Compound	Symmetry	Method	Result
monoclinic Co$_{6}$BP	C2, no. 5	r²SCAN	Co 3d orbital occupancy per atom 7.8; centre of gravity of the occupied Co 3d states with respect to the Fermi energy -2.68 eV; B 2p orbital occupancy per atom 2.8; centre of gravity of the occupied B 2p states with respect to the Fermi energy -4.70 eV; P 3p orbital occupancy per atom 3.8; centre of gravity of the occupied P 3p states with respect to the Fermi energy -6.19 eV
tetragonal MgNi$_{2}$Cu	I4/mmm, no. 139	r²SCAN	Ni 3d orbital occupancy per atom 9.0; centre of gravity of the occupied Ni 3d states with respect to the Fermi energy -1.36 eV; Cu 3d orbital occupancy per atom 9.8; centre of gravity of the occupied Cu 3d states with respect to the Fermi energy -2.91 eV
orthorhombic Y$_{6}$Ni$_{2}$Ga	Immm, no. 71	r²SCAN	Ga 4p orbital occupancy per atom 2.6; centre of gravity of the occupied Ga 4p states with respect to the Fermi energy -1.73 eV
RhGaSn	F-43m	r²SCAN	Sn 5s orbital occupancy per atom 1.2; centre of gravity of the occupied Sn 5s states with respect to the Fermi energy -7.92 eV; Sn 5p orbital occupancy per atom 2.4; centre of gravity of the occupied Sn 5p states with respect to the Fermi energy -3.64 eV
Na3Hg2F8	C2/m	r²SCAN	Hg 5d orbital occupancy per atom 9.7; centre of gravity of the occupied Hg 5d states with respect to the Fermi energy -4.45 eV; F 2p orbital occupancy per atom 5.7; centre of gravity of the occupied F 2p states with respect to the Fermi energy -2.32 eV
tetragonal Ti$_{2}$NiIrCu$_{2}$Al$_{2}$	P-4m2, no. 115	r²SCAN	Cu 3d orbital occupancy per atom 9.7; centre of gravity of the occupied Cu 3d states with respect to the Fermi energy -3.62 eV; Al 3p orbital occupancy per atom 2.7; centre of gravity of the occupied Al 3p states with respect to the Fermi energy -3.61 eV
tetragonal WMoSn	I4/mmm, no. 139	r²SCAN	W 5d orbital occupancy per atom 4.8; centre of gravity of the occupied W 5d states with respect to the Fermi energy -3.11 eV; Mo 4d orbital occupancy per atom 5.4; centre of gravity of the occupied Mo 4d states with respect to the Fermi energy -2.56 eV; Sn 5s orbital occupancy per atom 1.3; centre of gravity of the occupied Sn 5s states with respect to the Fermi energy -8.11 eV
tetragonal Ti$_{3}$MoIr$_{2}$	P4/mmm, no. 123	r²SCAN	Ti 3d orbital occupancy per atom 2.8; centre of gravity of the occupied Ti 3d states with respect to the Fermi energy -2.55 eV; Mo 4d orbital occupancy per atom 5.5; centre of gravity of the occupied Mo 4d states with respect to the Fermi energy -1.94 eV; Ir 5d orbital occupancy per atom 8.0; centre of gravity of the occupied Ir 5d states with respect to the Fermi energy -3.83 eV
orthorhombic BaMg$_{5}$Ag$_{2}$	Immm, no. 71	r²SCAN	Ba 5p orbital occupancy per atom 6.0; centre of gravity of the occupied Ba 5p states with respect to the Fermi energy -13.91 eV; Ag 4d orbital occupancy per atom 9.9; centre of gravity of the occupied Ag 4d states with respect to the Fermi energy -5.31 eV
ZrNi15In4	P4/mmm	r²SCAN	Zr 4d orbital occupancy per atom 3.3; centre of gravity of the occupied Zr 4d states with respect to the Fermi energy -2.97 eV; Ni 3d orbital occupancy per atom 8.9; centre of gravity of the occupied Ni 3d states with respect to the Fermi energy -1.76 eV; In 5s orbital occupancy per atom 1.3; centre of gravity of the occupied In 5s states with respect to the Fermi energy -6.65 eV
orthorhombic Y$_{2}$ZnIn$_{2}$	Amm2, no. 38	r²SCAN	Y 4d orbital occupancy per atom 2.2; centre of gravity of the occupied Y 4d states with respect to the Fermi energy -1.77 eV; Zn 3d orbital occupancy per atom 9.9; centre of gravity of the occupied Zn 3d states with respect to the Fermi energy -7.36 eV; In 5s orbital occupancy per atom 1.2; centre of gravity of the occupied In 5s states with respect to the Fermi energy -5.84 eV
hexagonal Zr$_{3}$RhPd$_{2}$Zn$_{3}$	P-62m, no. 189	r²SCAN	Zn 3d orbital occupancy per atom 9.9; centre of gravity of the occupied Zn 3d states with respect to the Fermi energy -7.25 eV
tetragonal CoZn$_{8}$	I4/mmm, no. 139	r²SCAN	Co 3d orbital occupancy per atom 8.1; centre of gravity of the occupied Co 3d states with respect to the Fermi energy -1.98 eV; Zn 3d orbital occupancy per atom 10; centre of gravity of the occupied Zn 3d states with respect to the Fermi energy -8.06 eV
rhombohedral Fr$_{6}$PbF$_{8}$	R-3, no. 148	r²SCAN	Pb 6s orbital occupancy per atom 1.9; normalized first moment of the occupied Pb 6s projected density of states about the VBM -4.71 eV; Pb 6p orbital occupancy per atom 0.8; normalized first moment of the occupied Pb 6p projected density of states about the VBM -2.99 eV; F 2p orbital occupancy per atom 5.8; normalized first moment of the occupied F 2p projected density of states about the VBM -1.72 eV
orthorhombic Zr$_{3}$Co$_{2}$Ru	Cmmm, no. 65	r²SCAN	Zr 4d orbital occupancy per atom 3.1; centre of gravity of the occupied Zr 4d states with respect to the Fermi energy -2.48 eV; Co 3d orbital occupancy per atom 7.8; centre of gravity of the occupied Co 3d states with respect to the Fermi energy -2.38 eV; Ru 4d orbital occupancy per atom 7.4; centre of gravity of the occupied Ru 4d states with respect to the Fermi energy -2.70 eV
hexagonal Am$_{2}$Ge	P-62m, no. 189	r²SCAN	Am 6d orbital occupancy per atom 1.8; centre of gravity of the occupied Am 6d states with respect to the Fermi energy -2.18 eV; Am 5f orbital occupancy per atom 6.7; centre of gravity of the occupied Am 5f states with respect to the Fermi energy -0.75 eV; Ge 4s orbital occupancy per atom 1.2; centre of gravity of the occupied Ge 4s states with respect to the Fermi energy -7.91 eV